formula	symmetry	system	method	ionization potential [eV]
hexagonal WO3(11-20) slab	No. 191	thickness t = 12.3 Å	PBEsol	7.03